{"formula": "Al3AsSb2", "sg": "Imm2", "xc": "r2SCAN", "formation energy [eV/atom]": -0.4}
{"formula": "monoclinic Fe1 Rb1 S2 (001) surface", "sg": "C2/c, #15", "case": "film thickness 4.8 Å", "xc": "PBEsol", "largest spin moment on one atom [μB]": 2.300}
{"formula": "tetragonal C2 Ge1 Si1", "sg": "P-4m2, #115", "case": "In atom occupying a Ge lattice site (In_Ge), site fraction 1/8", "xc": "PBEsol", "computed widest gap near the Fermi level [eV]": 1.266, "computed gap between filled and empty levels [eV]": 0.000}
{"formula": "La2CoRuO6", "sg": "P21/c", "case": "(010) surface, 8.6 Å film", "xc": "PET-OMat-S (machine-learned potential)", "surface energy [J/m2]": 1.1}
{"formula": "orthorhombic S1 Sb4 Se5", "sg": "Pmn21, #31", "case": "2D form, 1L", "xc": "HSE06@PBE", "remark": "doubtful", "electron affinity [eV]": 4.1}
{"formula": "GeIn2Te4", "case": "As substituting for Te (3-fold site) in a sheet, 1 in 16", "xc": "r2SCAN", "work function [eV]": 5.4}
{"formula": "trigonal Ga1 In1 Se2", "sg": "P-3m1, #164", "xc": "LDA", "lowest optical phonon at the zone centre (negative if imaginary) [cm⁻¹]": 13.04}
{"formula": "monoclinic Mg4 S1 Se1 Te2", "sg": "Pm, #6", "xc": "PBEsol", "formation energy [eV/atom]": -1.1}